First-principles data

r²SCAN+rVV10, harmonic gives titanium(IV) oxyhydroxide in Cm a lowest optical phonon at Γ (negative if imaginary) by r2SCAN of 156 cm⁻¹, a highest phonon at Γ without the LO shift by r2SCAN of 3677 cm⁻¹, a lowest phonon among the waves that double the cell (negative if imaginary) by r2SCAN of 27 cm⁻¹, a most imaginary phonon (negative, or 0 if there is none) by r2SCAN of 0 cm⁻¹, a top of the phonon spectrum by r2SCAN of 3682 cm⁻¹ and a mean phonon frequency by r2SCAN of 802 cm⁻¹.
r²SCAN+rVV10, harmonic gives Be11SiB2C4 in P-4m2 a lowest optical phonon at Γ (negative if imaginary) by r2SCAN of 182 cm⁻¹, a highest phonon at Γ without the LO shift by r2SCAN of 963 cm⁻¹, a lowest phonon among the waves that double the cell (negative if imaginary) by r2SCAN of 97 cm⁻¹, a most imaginary phonon (negative, or 0 if there is none) by r2SCAN of 0 cm⁻¹, a top of the phonon spectrum by r2SCAN of 963 cm⁻¹ and a mean phonon frequency by r2SCAN of 587 cm⁻¹.